Cs2KIF8 (I-4m2) / r2SCAN shifted to the HSE06 gap / long-wavelength refractive index 1.62 / high-frequency relative permittivity 2.63 / refractive index n (λ = 589 nm) 1.65 / long-wavelength Δn 0.001 / birefringence Δn at 589 nm 0.001 / Abbe number Vd 29
Ti4ZnC3 (P63/mmc) / r²SCAN / partial DOS of Ti 3d states at EF per eV and Ti atom 0.40 / partial DOS of Zn 3d states at EF per eV and Zn atom 0.012 / partial DOS of C 2p states at EF per eV and C atom 0.045
ZrPt6In (P4/mmm) / r²SCAN / imaginary part of the interband dielectric function at 3 eV 20 / imaginary part of the interband dielectric function at 5 eV 9.0
Nd2(C3H2O6)3·6H2O (R32) / r2SCAN+rVV10 / average Bader volume per Nd atom 15.3 Å3 / average Bader volume per H atom 1.7 Å3 / average Bader volume per C atom 4.7 Å3 / average Bader volume per O atom 16.0 Å3
Gd3CuGeS7 (P63) / r²SCAN / K0 69 GPa
Mg2Pd5Au (Pbam) / r²SCAN / electric field gradient Vzz at Mg -0.13 ×10²¹ V/m² / η of the EFG at Mg 0.29 / Mg quadrupolar coupling constant CQ (absolute value) 0.647 MHz / highest nuclear quadrupole resonance frequency of magnesium 0.191 MHz
Ruddlesden-Popper BaLa2Fe2O7 / HSE / maximum absolute site-projected moment within Fe spheres 3.94 Bohr magnetons
Y4SiAs2Se (I-4m2) / r²SCAN / elastic tensor component C11 185 GPa / elastic tensor component C12 24.6 GPa / elastic tensor component C13 25.4 GPa / elastic tensor component C33 184 GPa / elastic tensor component C44 41.8 GPa / elastic tensor component C66 38.0 GPa
ordered Sc3PSe0.5S1.5 (C2/m) / r²SCAN / CIELAB lightness L* 47 / CIELAB a* 6 / yellowness (b*) -13 / colour coordinate C* (CIELAB) 14
Y2W2O9 (P21/c) / r²SCAN / V/N 12.1 Å^3/atom
IrInSn2 (Cmcm) / r²SCAN / R(450 nm) 55 % / R(550 nm) 56 % / R(633 nm) 59 % / R(650 nm) 58 %
Rh2PtInB (P4/mmm) / r²SCAN / σ_abs/V for a small spherical nanoparticle in water at λ = 400–700 nm 17 μm²/μm³ / σ_abs/V for a small spherical nanoparticle in water at λ = 700–1350 nm 3.1 μm²/μm³
La2RhB10 (Pbam) / r²SCAN / V/N 10.8 Å^3/atom
Sc3Pd2CuIn3 (P-62m) / r²SCAN / electric field gradient Vzz at In 9.08 ×10²¹ V/m² / η of the EFG at In 0.86 / In quadrupolar coupling constant CQ (absolute value) 169 MHz / highest nuclear quadrupole resonance frequency of indium 26.4 MHz
Cr2Pt9Sb (P4/mmm) / r²SCAN / magnetic moment per atom 0.55 μ_B/atom
beta-Na2S2 / r²SCAN / electric field gradient Vzz at S 28.6 ×10²¹ V/m² / η of the EFG at S 0.00 / S quadrupolar coupling constant CQ (absolute value) 47.9 MHz / highest nuclear quadrupole resonance frequency of sulfur 24.0 MHz
Ba3Mg2Zn (P4/mmm) / r²SCAN / shortest Ba–Zn bond length 3.57 Å / shortest Ba–Mg bond length 3.76 Å
BaPtP2 (P2/m) / r²SCAN / σ_abs/V for a small spherical nanoparticle in water at λ = 400–700 nm 12 μm²/μm³ / σ_abs/V for a small spherical nanoparticle in water at λ = 700–1350 nm 2.2 μm²/μm³
MgRhGa (P-62m) / r²SCAN / bare plasma frequency ωpl 5.19 eV / rms Fermi velocity ⟨v_F²⟩^(1/2) 6.89 ×10⁵ m/s / resistivity–mean free path product (ρλ) 13.3 ×10⁻¹⁶ Ω m² / smallest intraband plasma frequency 5.09 eV / ωp,max 5.25 eV / ρ0λ along the best axis 13.2 ×10⁻¹⁶ Ω m²
Ca2MnF6 (P42/mnm) / r2SCAN+U / ab-plane effective electron mass 0.59 m_0 / me* along c 0.58 m_0
NaBi2Sb3O11 (Pn-3) / HSE / computed smallest valence-to-conduction band separation at the same k-point 4.29 eV / computed band gap with SOC 4.14 eV / computed direct gap Eg,dir with spin-orbit coupling included 4.14 eV
Sr5(BO3)3Br (C2221) / r²SCAN / bulk/shear modulus ratio 2.94 / longitudinal sound velocity 5.10 km s⁻¹ / sound velocity vT (shear mode) 2.47 km s⁻¹ / average sound velocity 2.77 km s⁻¹ / Debye temperature 335 K / κph,min 0.92 W m-1 K-1
Pt2Au3Zn4 (C2/m) / r²SCAN / partial DOS of Pt 5d states at EF per eV and Pt atom 0.17 / partial DOS of Au 5d states at EF per eV and Au atom 0.056 / partial DOS of Zn 3d states at EF per eV and Zn atom 0.006
La4SnS3 (I4/mmm) / r2SCAN+rVV10 / Sn 5p-band center vs. EF (occupied states) -1.70 eV / occupation n_3p per S atom 4.6 / S 3p-band center vs. EF (occupied states) -4.37 eV